Simulation summary

## KNaTiF6 [Pnma]
DFT (r2SCAN) results
calculated density: 2.79 g/cm³
energy relative to competing phases: 19 meV/atom
cohesive energy (E_coh): 4.80 eV atom⁻¹

## Cs2 F5 La1 [#62], (2 1 0)-oriented surface
DFT (r2SCAN) results
surface energy per unit area: 0.31 J m⁻²

## B4 Mn1 Ti1 [#55]
DFT (r2SCAN) results
remark: the magnetic order is undecided
highest magnetic moment on any atom: 1.57 Bohr magnetons
spontaneous magnetization: 0.00 T
spin polarization ratio at the Fermi energy (absolute value): 0.00 %
magnetic energy difference ΔE = E_other − EFM (lowest-energy other order): -3 meV per magnetic atom

## Bi1 O4 V1 [#11]
DFT (r2SCAN) results
theoretical min. direct gap: 2.65 eV

## F6 K1 Sc1 Tl2 [#225], (2 1 0)-oriented surface
DFT (r2SCAN) results
remark: perhaps lowered by a distortion
surface energy per unit area: 0.24 J m⁻²

## Ti2CuZn3 [P63/mmc], (10-10) surface
DFT (r2SCAN) results
work function φ: 3.99 eV

## Cs1 Hg1 Nd1 Po3 [#63], (0 1 1)-oriented surface
r2SCAN+rVV10 results
surface energy per unit area: 0.36 J m⁻²

## In13 P11 S3 [#143], (10-10)-oriented surface
r2SCAN+rVV10 results
remark: may be polar
surface energy per unit area: 0.88 J m⁻²

## Rb2LaF5 [Pnma]
PBE0 results
magnetic moment: 0.00 Bohr magnetons per atom

## Fe1 O5 Sc1 Zn2 [#164]
r2SCAN+U results
magnetisation μ₀M with spins free to rotate: 0.00 T
EFM − E_min (minimum over collinear and non-collinear orders): 244 meV per magnetic atom

## MoO2I2 [C2/c], (100) surface
r2SCAN+D4 results
surface energy per unit area: 0.11 J m⁻²

## Al1 Li1 Rh2 [#225], (2 1 0)-oriented surface
DFT (r2SCAN) results
work function φ: 3.99 eV

## Ni3PdSb3 [Cmcm]
r2SCAN+rVV10 results
formation energy: -0.23 eV atom⁻¹

## Al1 Si6 [#65]
DFT (r2SCAN) results
magnetic moment: 0.00 Bohr magnetons per atom

## Cr1 N3 Zn2 [#36]
DFT (r2SCAN) results
formation energy: -0.29 eV atom⁻¹

## Cu3 Si3 Ti1 [#31]
DFT (r2SCAN) results
magnetic moment: 0.00 Bohr magnetons per atom